DFT results

| compound | system | theory | remark | result |
|---|---|---|---|---|
| m-O2Zr | pair made of oxygen-site carbon and zirconium-site titanium | r²SCAN | - | metastable (5+/4+) transition level above the valence band 0.77 eV; metastable (4+/3+) transition level above the valence band 1.80 eV; metastable (3+/2+) triple donor level above the valence band 1.68 eV; metastable (2+/+) double donor level above the valence band 2.43 eV; metastable (+/0) donor level above the valence band 2.56 eV; metastable (0/-) acceptor level above the valence band 2.45 eV |
| ferroelectric orthorhombic HfO2 | pair made of hafnium-site aluminum and hafnium-site strontium | PBE0 | the host may rearrange around Al_Hf–Sr_Hf(+3) | metastable (3+/2+) triple donor level above the valence band 0.83 eV |